Crystal  Space group  Case  Functional  Remark  Result  measured
monoclinic Sr3CaRu2O9  P21/c  Zr_Sr (site 3 of 3), site fraction 1/12  PBEsol  not the ground state; doubtful: the cell isn't fully relaxed  near-Fermi-level density of states (DOS, window half-width ≈ 0.4 eV) 0.370 states/eV per atom; spin polarization ratio near the Fermi energy -2.13 %; M_tot per cell 15.88 μ_B; maximum local spin moment 1.450 μ_B  -
triclinic NbReS4  P-1  freestanding sheet, 1-layer  HSEsol  -  electron affinity 5.8 eV  -
monoclinic Pt2S2SeTe  P2/m  V_Te×, 24-atom supercell, referenced to the pure elements  rVV10  -  energy of formation 1.1 eV  -
karrooite (magnesium dititanate)  -  Zn_Ti, site fraction 1/12  MACE-MPA-0 (machine-learned potential)  -  substitutional energy 6.9 eV  -
orthorhombic Ca3In3Sn2(110)  Cmcm  8.7 Å thick layer  HISS  doubtful: it includes the strain energy of another functional's geometry  γ_surf 0.7 J/m^2  -
orthorhombic MgScTiS4  Imma  Co_Ti, site fraction 1/4  r²SCAN  -  near-Fermi-level density of states (DOS, window half-width ≈ 0.4 eV) 0.209 states/eV per atom; spin polarization ratio near the Fermi energy 71.50 %; M_tot per cell 4.998 μ_B; maximum local spin moment 2.533 μ_B  -
Mg3PtPd  -  (001)-oriented film, ~9 Å slab cut parallel to {110} of the tetragonal parent structure, with Zn occupying the outermost Mg sites  HSE12s  -  near-Fermi-level density of states (DOS, window half-width ≈ 0.2 eV) 0.336 states/eV per atom  -
tetragonal BaCaMgAu2  I-4m2  V_Ba×, simulation box of 25 atoms  LDA  -  near-Fermi-level density of states (DOS, window half-width ≈ 0.4 eV) 0.580 states/eV per atom  -
trigonal Pb6STe5(10-10)  P-3m1  11.7 Å thick layer  LDA  -  calculated band-gap energy 0.4 eV  -
trigonal Hf5ZrC3N3  P3m1  V_Hf× (site 5 of 5), 36-atom supercell, referenced to the pure elements  MACE-MPA-0 (machine-learned potential)  -  energy of formation 3.3 eV  -
monoclinic Ga2AlSb3  Cc  -  SCAN  -  calculated largest energy gap near the Fermi level 0.559 eV; calculated ε(lowest unoccupied) − ε(highest occupied) 0.559 eV  -
monoclinic Cd2SnBr6  C2/m  -  PET-MAD-S 1.6+D3(BJ) (machine-learned potential)  without LO-TO splitting  maximum zone-center phonon frequency (no LO-TO splitting) 161 cm-1  -
tetragonal Al5N4P  I-4m2  -  rMS-RPBEl  -  near-Fermi-level density of states (DOS, window half-width ≈ 0.4 eV) 0.054 states/eV per atom  -
orthorhombic Cu2In  Cmcm  -  r²SCAN  -  unit-cell parameter a 8.838 Å; b-axis lattice constant 4.739 Å; cell parameter along the c axis 4.294 Å; volumetric mass density 8.935 g/cm^3; average nearest-neighbor distance 2.578 Å; shortest interatomic distance d_min 2.517 Å  -
UV2O6  P-31m  neutral H interstitial, 27-atom cell  r²SCAN  -  M_tot per cell 13 μ_B; maximum local spin moment 1.498 μ_B  -
monoclinic TiHf2TaSe8  P2/m  Cl_Se (site 2 of 4), site fraction 1/16  rVV10  doubtful: a reported test of magnetic order or of stability may not show what is said of it  substitutional energy -0.7 eV  -
Sn3Ge5  Cm  neutral Ge vacancy (site 4 of 5), 32-atom cell  r²SCAN  -  average outward relaxation of the first-neighbor shell around the defect -0.587 Å; largest host-atom relaxation distance 2.031 Å  -
monoclinic Co2Pt2Ni3(100)  C2/m  4.0 Å thick layer  HSE12s  -  near-Fermi-level density of states (DOS, window half-width ≈ 0.2 eV) 0.258 states/eV per atom; spin polarization ratio near the Fermi energy 4.97 %; maximum local spin moment 2.604 μ_B  -
monoclinic AlB3PAs3  Pm  As_P×, simulation box of 32 atoms  LDA  -  near-Fermi-level density of states (DOS, window half-width ≈ 0.4 eV) 0.036 states/eV per atom  -
orthorhombic ScBiO3(100)  Pnma  11.7 Å thick layer  HSE06  -  electron affinity 2.7 eV  -
PtS2  R-3m  sheet, 1 layer  evGW0@r²SCAN  -  calculated direct band gap 3.646 eV  -
orthorhombic TiCoGe  Pnma  -  PBEsol+DMFT  -  maximum long-time d-shell magnetic moment in the paramagnetic phase 0.184 μ_B; largest instantaneous d-shell moment m_inst 1.618 μ_B; quasiparticle mass enhancement factor m*/m_b 1.309  -
orthorhombic SrMgGe(100)  Pnma  7.8 Å thick layer  GW (G0W0 from r²SCAN)  -  calculated direct band gap 0.279 eV  -
Ta2VO6  P42/mnm  Ni substituting for V, 1 in 4  PBEsol  not the ground state; doubtful: the moment doesn't fit the electron count, so bands are partly filled on this k-mesh  M_tot per cell 9.667 μ_B; maximum local spin moment 1.898 μ_B  -
wolframite-type indium vanadate  P2/c  Cd_V, site fraction 1/4  TASK  -  M_tot per cell 3 μ_B; maximum local spin moment 0.470 μ_B  -
L12 TaCo3  Pm-3m  W substituting for Ta, 12.5% W  r²SCAN  -  unit-cell parameter a 3.595 Å; ⟨d⟩ from the doped site to its 12 NNs 2.516 Å; relative change in volume per atom -0.465 %  -
ceria (CeO2)  Fm-3m  (111) surface, 9.3 Å film  HISS  -  electron affinity 3.6 eV  CeO2 (Fm-3m): electron affinity 4 eV (from conduction band minimum versus vacuum)
monoclinic magnesium pyrovanadate  C2/m  Vac_O× (4-fold site), simulation box of 33 atoms  LAK  -  M_tot per cell 2 μ_B; maximum local spin moment 0.888 μ_B  -
monoclinic CuAu2Te4(110)  C2/m  7.9 Å thick layer  r²SCAN  -  E_vac − E_F 5.0 eV  -
tetragonal AgAlGeO4  I-4  Zn_Al, site fraction 1/5  PBEsol  -  substitutional energy 5.3 eV  -
hexagonal Mg15Si  P-6m2  V_Mg× (site 4 of 5), 48-atom supercell, Si-rich conditions  r²SCAN  -  energy of formation 0.7 eV  -
triclinic BaI4(100)  P-1  23.0 Å thick layer  HSE06  -  ionization potential (IP) 6.6 eV  -